Simulation summary

| Compound | System | Functional | Remark | Result |
|---|---|---|---|---|
| bare TiN(100) | reaction [C4H10O3Si]H* + Ru(EtCp)2 → [C4H10O3Si]Ru(EtCp)* + EtCpH (Ru(EtCp)2 = bis(ethylcyclopentadienyl)ruthenium) at a full inhibitor layer of butyltrihydroxysilane (bound by Si(nBu)(OH)3 → SiC4H11O3* + ½ H2; 5.6 per nm²), 1.78 nm² cell, gas at 10 Pa | transition-state theory on r2SCAN+rVV10 | not checked against measurements; from a constrained structure, not a true saddle; with estimated vibrations | decadic logarithm of the reaction probability per incident molecule at 250 °C -84.1 |
| clean W(110) | reaction PhSH → SPh* + H* (by S-H scission; PhSH = benzenethiol), 10 Pa gas pressure, 1.13 nm² cell | transition-state theory on rev-vdW-DF2//r2SCAN+rVV10 | this method missed its lab check on sticking probabilities; an upper limit; no saddle was found | decadic logarithm of the reaction probability per incident molecule at 250 °C 0.0 |
| clean Mo(110) | reaction MoO2Cl2 → MoO2Cl* + Cl* at a full inhibitor layer of (dimethylamino)trimethylsilane (bound by SiMe3(NMe2) → SiC5H14N* + ½ H2; 2.0 per nm²), 10 Pa gas pressure, 1.54 nm² cell | transition-state theory on optB88-vdW//r2SCAN+rVV10 | not checked against measurements; an upper limit; the inhibitors move aside, over an unknown barrier; with estimated vibrations | decadic logarithm of the reaction probability per incident molecule at 400 °C 0.0 |